ordered Ga0.75Al0.25P in No. 215, Na_{Al} defect, ordered alloy by r2SCAN (remark: this charge state isn't settled) => Q_Bader(Na), q = +4 0.79 e, Q_Bader(Na), q = +1 0.79 e, Q_Bader(Na), q = 0 0.79 e, Q_Bader(Na), q = -2 0.78 e
zircon-type ZrSiO4, Na_{Si} defect by r2SCAN (remark: this charge state isn't settled) => Q_Bader(Na), q = +3 0.87 e, Q_Bader(Na), q = +2 0.85 e, Q_Bader(Na), q = +1 0.85 e, Q_Bader(Na), q = 0 0.85 e, Q_Bader(Na), q = -3 0.85 e